Calculated properties

GGA-PBEsol predicts that a sheet of MoS₄V (in-plane uniaxial ε = +2%, ⊥ shortest lattice translation, other dimensions kept constant) has a workfunction of 6.02 eV.

GGA-PBE predicts that a sheet of NbS2 has a workfunction of 6.07 eV.

r²SCAN+D3(BJ) gives a sheet of Ti4SSeTe6 (remark: doubtful) a workfunction of 4.95 eV.

DFT-LDA predicts that a sheet of Br₂CoRhS₂ (in the CoCrS₂Br₂ lattice) (remark: doubtful) has a workfunction of 5.93 eV.

GGA-PBEsol gives a sheet of ordered W₀.₅Mo₀.₅S₂ (uniaxially strained in-plane by +1%, normal to a shortest lattice vector) a workfunction of 5.67 eV.

GGA-PBE gives a sheet of GeIn₂Te₄ a workfunction of 5.18 eV.

GGA-PBE gives a sheet of Nb₃Se₄ (in the Bi₃Se₄ lattice) a workfunction of 4.45 eV.

WC predicts that a sheet of AlCdGaS₄ (remark: doubtful) has a workfunction of 6.50 eV.

optB86b-vdW gives a sheet of HfPtS₂Te₂ (remark: doubtful) a workfunction of 4.62 eV.

GGA-PBEsol gives a sheet of InAsSTe2 (remark: doubtful) a workfunction of 4.98 eV.

PW91 predicts that a sheet of TaWS2Se2 (+1% biaxial strain in its plane) (remark: doubtful) has a workfunction of 5.75 eV.

r²SCAN gives a sheet of VS2 (+1.6% biaxial strain in its plane) (remark: doubtful: a missing or small moment may come from starting with too little spin, or none) a workfunction of 5.66 eV.

DFT-LDA predicts that a sheet of C (uniaxial ε = -3% along the shortest lattice translation) (remark: doubtful) has a workfunction of 4.38 eV.

vdW-DF-C09 gives a sheet of LaLuTe₆ (in-plane ε_xx = ε_yy = +0.75%) a workfunction of 5.25 eV.

PBE+D3(BJ) predicts that a sheet of ordered MoS₀.₂₅Se₀.₂₅Te₁.₅ (remark: doubtful) has a workfunction of 4.69 eV.

rVV10 predicts that a sheet of WReS3Se (remark: doubtful) has a workfunction of 4.24 eV.

rSCAN gives a sheet of SnMoS2Se2 a workfunction of 5.77 eV.

GGA-PBE gives a sheet of NbOS (+2.4% biaxial strain in its plane) (remark: doubtful) a workfunction of 6.05 eV.

DFT-LDA predicts that a sheet of NbSnS4 has a workfunction of 5.84 eV.

r²SCAN predicts that a sheet of NiSe (+2% biaxial strain in its plane) has a workfunction of 4.78 eV.

DFT-LDA predicts that a sheet of MoReS₂Se₂ (in-plane ε_xx = ε_yy = +0.5%) (remark: doubtful) has a workfunction of 4.45 eV.

GGA-PBE gives a sheet of S₄TaW (in the TaWSe₄ lattice) a workfunction of 5.93 eV.

GGA-PBEsol gives a sheet of HfZrSn2Se8 (+2.4% uniaxial strain along a shortest lattice vector, other dimensions held) a workfunction of 5.92 eV.

DFT-LDA gives a sheet of PtSe (in the PtTe lattice) a workfunction of 5.41 eV.